| Formula | Symmetry | Functional | Result |
|---|---|---|---|
| Tl$_3$CdLi$_8$ | Cm | r2SCAN | nearest neighbours (Li–Li) 2.79 Å; nearest neighbours (Li–Tl) 2.79 Å; nearest neighbours (Li–Cd) 2.83 Å |
| ordered Sr$_{0.5}$Ca$_{0.5}$CuO$_2$ | I4/mmm | r2SCAN | nearest neighbours (Cu–O) 1.94 Å; nearest neighbours (Ca–O) 2.55 Å; nearest neighbours (Sr–O) 2.55 Å |
| Nb3V2W4 | P-3m1 | r2SCAN | nearest neighbours (V–W) 2.70 Å; nearest neighbours (Nb–W) 2.72 Å |
| Zn$_6$Pt$_5$Ca$_3$ | Pmmn | r2SCAN | nearest neighbours (Pt–Zn) 2.56 Å; nearest neighbours (Ca–Pt) 3.00 Å; nearest neighbours (Ca–Zn) 3.01 Å |
| Th₂AsBr₂ | P3̄m1 | r²SCAN+rVV10 | nearest neighbours (Th–As) 2.89 Å; nearest neighbours (Th–Br) 3.09 Å |
| InAu$_6$O$_8$Cl | Fm-3m | r2SCAN | nearest neighbours (Au–O) 2.08 Å; nearest neighbours (In–O) 2.35 Å; nearest neighbours (Au–Cl) 3.50 Å |
| Ca2Cu2Sn | Immm | r2SCAN | nearest neighbours (Cu–Cu) 2.46 Å; nearest neighbours (Cu–Sn) 2.73 Å; nearest neighbours (Ca–Cu) 3.06 Å |
| ZrCaAs | P4/nmm | r2SCAN | nearest neighbours (Zr–As) 2.92 Å; nearest neighbours (Ca–As) 3.06 Å |
| BaAgInF6 | P312 | r2SCAN | nearest neighbours (In–F) 2.08 Å; nearest neighbours (Ag–F) 2.44 Å; nearest neighbours (Ba–F) 2.61 Å |
| Zn$_2$Ba$_2$As$_3$ | C2/m | r²SCAN+rVV10 | nearest neighbours (As–As) 2.49 Å; nearest neighbours (Zn–As) 2.52 Å; nearest neighbours (Ba–As) 3.18 Å |
| TaNbSe4 | P-6m2 | r²SCAN+rVV10 | nearest neighbours (Ta–Se) 2.60 Å; nearest neighbours (Nb–Se) 2.61 Å |
| Zr$_2$Ra$_3$S$_7$ | I4/mmm | r²SCAN+rVV10 | nearest neighbours (Zr–S) 2.51 Å; nearest neighbours (Ra–S) 3.20 Å |
| Ca2CrO4 | Pna21 | r²SCAN+U | nearest neighbours (Cr–O) 1.77 Å; nearest neighbours (Ca–O) 2.24 Å |
| Ta5Al3C | P63/mcm | r2SCAN | nearest neighbours (Ta–C) 2.24 Å; nearest neighbours (Ta–Ta) 2.66 Å; nearest neighbours (Ta–Al) 2.70 Å |
| Pd$_3$Te | I-4 | r2SCAN | nearest neighbours (Pd–Te) 2.63 Å |
| Au$_2$CoSc$_5$ | Pbam | r2SCAN | nearest neighbours (Sc–Co) 2.32 Å; nearest neighbours (Sc–Au) 2.78 Å |
| PuAgCs$_2$Br$_6$ | C2/m | r²SCAN+U | nearest neighbours (Ag–Br) 2.85 Å; nearest neighbours (Pu–Br) 2.87 Å; nearest neighbours (Cs–Br) 3.85 Å |
| AgAu2Sn6 | C2/m | r2SCAN | nearest neighbours (Au–Sn) 2.83 Å; nearest neighbours (Ag–Sn) 2.92 Å |
| CoFe$_5$ | P2/m | r2SCAN | nearest neighbours (Fe–Co) 2.44 Å; nearest neighbours (Fe–Fe) 2.45 Å |
| In$_9$Ag$_{11}$ | P2/m | r2SCAN | nearest neighbours (Ag–Ag) 2.76 Å; nearest neighbours (Ag–In) 2.79 Å |
| TiYbF$_6$ | P-1 | r²SCAN+U | nearest neighbours (Ti–F) 1.92 Å; nearest neighbours (Yb–F) 2.18 Å |
| Al$_8$Cu$_4$Sm | I4/mmm | r2SCAN | nearest neighbours (Cu–Al) 2.55 Å; nearest neighbours (Al–Al) 2.65 Å; nearest neighbours (Sm–Al) 3.06 Å |
| In$_5$AgTi$_4$ | P4/mmm | r2SCAN | nearest neighbours (Ti–In) 2.99 Å; nearest neighbours (Ag–Ag) 3.00 Å; nearest neighbours (In–In) 3.00 Å |
| Zn$_2$Rh$_5$Zr | I4/mmm | r2SCAN | nearest neighbours (Rh–Zn) 2.60 Å; nearest neighbours (Rh–Rh) 2.75 Å; nearest neighbours (Zr–Rh) 2.75 Å |
| In$_3$Sr$_4$Si | Pmm2 | r2SCAN | nearest neighbours (In–Si) 2.84 Å; nearest neighbours (In–In) 2.95 Å; nearest neighbours (Sr–Si) 3.40 Å; nearest neighbours (Sr–In) 3.42 Å |
| K2ZnSi4O10 | P212121 | r2SCAN | nearest neighbours (Si–O) 1.59 Å; nearest neighbours (Zn–O) 1.93 Å; nearest neighbours (K–O) 2.65 Å |
| NiNbGe$_2$ | P4/nmm | r2SCAN | nearest neighbours (Ni–Ge) 2.37 Å; nearest neighbours (Ge–Ge) 2.59 Å; nearest neighbours (Nb–Ge) 2.73 Å |
| NbAmMgCaO$_6$ | Pc | r2SCAN | nearest neighbours (Nb–O) 1.97 Å; nearest neighbours (Mg–O) 2.06 Å; nearest neighbours (Am–O) 2.31 Å; nearest neighbours (Ca–O) 2.35 Å |
| MnBa$_2$Te$_3$ | Cmcm | r²SCAN+rVV10 | nearest neighbours (Mn–Te) 2.71 Å; nearest neighbours (Ba–Te) 3.44 Å |
| Au$_4$Sr$_3$P$_2$ | C2/m | r2SCAN | nearest neighbours (Au–P) 2.48 Å; nearest neighbours (Sr–Au) 3.23 Å; nearest neighbours (Sr–P) 3.24 Å |
| Ir$_3$Ge$_2$ | Cmcm | r2SCAN | nearest neighbours (Ir–Ge) 2.45 Å |
| CuMg$_2$Ge$_2$ | C2/m | r2SCAN | nearest neighbours (Cu–Ge) 2.39 Å; nearest neighbours (Mg–Ge) 2.80 Å |